Compound; Case; Functional; Remark; Initial-state O 1s binding energy relative to the average for oxygen in the defect-free film [eV]; O 1s binding energy shift in the initial-state approximation, relative to the same atom without the defect [eV]
InGaZnO₄ (amorphous, low density, 5.53 g/cm³); "O atom (bonded to 1 In and 2 Ga; 3.89 Å from the defect) at an O vacancy holding one H (charge -1; as H on metal; the missing O was bonded to 1 In, 1 Ga and 2 Zn; nearest metals Ga at 1.9 Å, Zn at 2.0 Å, In at 2.2 Å, Zn at 2.7 Å and Ga at 3.5 Å)"; r²SCAN; "not checked against measurements; a learned potential made the glass; it may ionize in a larger cell; metals trap two of the electrons, and in HSE06 such forms are almost never as stable as charge +1; without the cell's charged background, about 0.2 eV higher per unit of positive charge; with the core hole its sign may differ"; 0.38; 0.07